Computed values

CaNiO$_{3}$ (P6$_{3}$/mmc) by r²SCAN+U => heat of formation -1.8 eV atom⁻¹
La$_{2}$LuSe$_{3}$ (P-3m1) by r²SCAN+rVV10 => DOS(E$_{F}$) 0.52 per eV per atom
Ca$_{2}$HfIr$_{4}$Ge$_{3}$ (P-4m2) by r2SCAN => mean Ca Bader volume 13.2 Å³, mean Hf Bader volume 14.1 Å³, mean Ir Bader volume 24.5 Å³, mean Ge Bader volume 16.2 Å³
Ba$_{2}$Ag$_{3}$InAl$_{4}$ (P-4m2) by r2SCAN (remark: metallic, and in good metals electrons carry most of the heat) => Pugh's ductility index (B/G) 2.04, speed of sound (longitudinal) 4.02 km/s, transverse wave speed c$_{T}$ 2.19 km/s, mean acoustic wave velocity 2.44 km/s, Debye temperature (Θ$_{D}$) 251 K, κ$_{ph}$,min 0.56 W/m-K
CaSc$_{3}$Ga$_{4}$ (P4/mmm) by r2SCAN => ρλ figure of merit along the worst transport axis 18.4 ×10⁻¹⁶ Ω m²
Rb2CuZn3F12 (P21/m) by r2SCAN => 4p-projected electron count per Rb site in the occupied bands 6.0, occupied Rb 4p band center relative to the Fermi level -7.86 eV, 3d-projected electron count per Cu site in the occupied bands 8.7, occupied Cu 3d band center relative to the Fermi level -3.63 eV, 3d-projected electron count per Zn site in the occupied bands 9.8, occupied Zn 3d band center relative to the Fermi level -3.67 eV
YPd$_{2}$Ga$_{2}$ (I4/mmm) by r2SCAN => width of the energy range where the principal components of Re ε differ in sign 0.00 eV, mean imaginary part of the interband dielectric function from 800 to 2500 nm 40
TiPtZn (P6$_{3}$/mmc) by r2SCAN (remark: With all its spins parallel, the crystal lies 16 meV per spin above this order in r2SCAN, which is far more than in the model. So its spins don't follow the model, and none of these values can be relied on) => average on-site plus induced spin moment μ$_{s}$ per Ti 0.49 Bohr magnetons
C$_{13}$H$_{9}$BrO (P-1) by r²SCAN+rVV10 => 4p-projected electron count per Br site in the occupied bands 5.0, mean energy of the filled bromine 4p states measured from the valence band edge -2.13 eV
Li$_{4}$FeIrO$_{6}$ (C2) by r²SCAN+U => average volume per atom 9 A^3/atom
CuPtF$_{6}$ (P-1) by HSE06 => calculated energy gap 3.2 eV
TiNiPtGa (I-4m2) by r2SCAN => plasma frequency ω$_{p}$ 1.78 eV, RMS Fermi velocity 3.40 ×10⁵ m/s, interconnect figure of merit ρλ 56.4 ×10⁻¹⁶ Ω m², min. plasma freq. 1.43 eV, largest principal value of ω$_{p}$ 2.32 eV, product of resistivity and electron mean free path along the most favourable axis 36.1 ×10⁻¹⁶ Ω m²
Ca3SiO (Pm-3m) by r2SCAN => bulk modulus K 66 GPa
Sr3IrSb3 (C2/m) by r²SCAN+rVV10 => mean Sr Bader volume 20.6 Å³, mean Ir Bader volume 29.1 Å³, mean Sb Bader volume 40.0 Å³
Ac4NiRhBr2 (P2/m) by r²SCAN+rVV10 => ε″ (interband, 0.5 eV) 16, ε″ (interband, 0.75 eV) 24, ε″ (interband, 1 eV) 21, ε″ (interband, 1.25 eV) 15, ε″ (interband, 1.5 eV) 11, ε″ (interband, 2 eV) 6.9
Ti12SnBi3 (Pmmm) by r2SCAN => total spin magnetization with SOC 10.59 μB per formula unit
CsK2InBi2 (Ibam) by r²SCAN+rVV10 => V$_{zz}$(Cs) -12.6 ×10²¹ V/m², quadrupole asymmetry parameter for cesium 0.02, magnitude of C$_{Q}$(Cs) 1.05 MHz, highest nuclear quadrupole resonance frequency of cesium 0.225 MHz, V$_{zz}$(K) -2.17 ×10²¹ V/m², quadrupole asymmetry parameter for potassium 0.26
V2Fe5 (I4/mmm) by r2SCAN => average net Bader charge per V atom 0.47 e, average net Bader charge per Fe atom -0.19 e
RbZn$_{2}$NpBr$_{8}$ (R-3) by r²SCAN+rVV10 => average volume per atom 32 A^3/atom
V6W5Ru (Immm), 99Ru Mössbauer spectrum by r2SCAN => ruthenium isomer shift referenced to metallic ruthenium 0.12 mm/s, Ru Mössbauer quadrupole coupling constant e²qQ 0.03 mm/s
orthorhombic francium gold oxide FrAuO₂ (Cmcm, no. 63) by r²SCAN+rVV10 => effective mass of electrons along the crystallographic c axis 0.82 m0, a-axis electron effective mass 3.9 m0, electron m* (∥ b) 10 m0
SrNiGe$_{2}$ (R-3m) by r2SCAN => average net Bader charge per Sr atom 1.33 e, average net Bader charge per Ni atom -0.39 e, average net Bader charge per Ge atom -0.47 e
Ca$_{2}$Rh$_{3}$Zn (R-3m) by r2SCAN => bulk modulus K 115 GPa
MgV$_{3}$O$_{8}$ (P2$_{1}$/c) by r²SCAN+U => effective mass of electrons at an angle of 2° to the crystallographic c axis 3.1 m0, m$_{e}$* (2° from a*) 6.4 m0, electron m* (∥ b) 14 m0
C8H9NO6 (P-1) by r²SCAN+rVV10 => 2p-projected electron count per N site in the occupied bands 3.6, mean energy of the filled nitrogen 2p states measured from the valence band edge -6.65 eV
Y$_{2}$TiIr$_{4}$Ga$_{3}$ (P-4m2) by r2SCAN => L* value 75, colour parameter a* 0.00, colour coordinate b* -2, C*$_{ab}$ 2
InGa8 (I4/mmm) by r2SCAN => width of the energy range where the principal components of Re ε differ in sign 0.00 eV, mean imaginary part of the interband dielectric function from 800 to 2500 nm 57
La$_{4}$CoInBi (Cmcm) by r2SCAN => reflectivity at 450 nm 41 %, reflectivity at 550 nm 46 %, reflectivity at 633 nm 47 %, reflectivity at 650 nm 47 %
ErMn$_{2}$ (P6$_{3}$/mmc) by r2SCAN => optical dielectric constant (real part, 633 nm) -1.6, ε″(633 nm) 17
LaYPd$_{2}$Ga$_{2}$ (P-3m1) by r2SCAN => ρλ figure of merit along the worst transport axis 13.0 ×10⁻¹⁶ Ω m²
Y2Zr2O5S2 (I4/mmm) by r²SCAN shifted to the HSE06 gap => long-wavelength refractive index 2.19, ε$_{inf}$ 4.77, index of refraction at 589 nm 2.25, long-wavelength birefringence 0.005, birefringence at 589 nm 0.001, Abbe value 24
Cs2Na2TiTe4 (C222) by HSE06 => calculated minimum direct energy gap 2.12 eV, bandgap calculated with spin–orbit coupling (SOC) 2.03 eV, calculated smallest direct gap including spin–orbit coupling (SOC) 2.09 eV